Compound & Space group & Method & abs. cross section per particle volume (small sphere in water, 400–700 nm) [μm²/μm³] & abs. cross section per particle volume (small sphere in water, 700–1350 nm) [μm²/μm³] \\
\hline
Ti$_4$WCo$_5$ & No. 123 & DFT-r2SCAN & 7.8 & 5.3 \\